First-principles data

1T-HfS2 in P-3m1, vanadium (V, which isn't a vacancy) on Hf's site by DD-RSH-CAM → r_min(V–S), charge state q = 0 2.30 angstrom, off-center distance of the V dopant, charge state 0 0.08 angstrom, r_min(V–S), charge state q = -1 2.48 angstrom, off-center distance of the V dopant, charge state -1 0.00 angstrom, r_min(V–S), charge state q = -2 2.56 angstrom, off-center distance of the V dopant, charge state -2 0.00 angstrom
wurtzite CdS in No. 186, vanadium substitutional on Cd by HSE06 hybrid DFT → r_min(V–S), charge state q = +1 2.34 angstrom, off-center distance of the V dopant, charge state +1 0.01 angstrom, r_min(V–S), charge state q = 0 2.44 angstrom, off-center distance of the V dopant, charge state 0 0.12 angstrom